Au8Al (I4/mmm), (101) surface, 7.2 Å film
functional: HSEsol
calculated band gap: 0.00 eV

Be3Nb (R-3m), neutral Nb vacancy (16-fold site), 48-atom cell
functional: r2SCAN+D3(BJ)-ATM
density of states within about 0.4 eV of the Fermi level: 0.325 states/eV per atom

Y2GeMoO8 (I-4), In substituting for Ge, 1 in 4
functional: r²SCAN
substitution energy: 3.29 eV

rutile-type RuO₂, C dopant on an O site, 1/16 substitution
functional: MS2
density of states within about 0.4 eV of the Fermi level: 0.522 states/eV per atom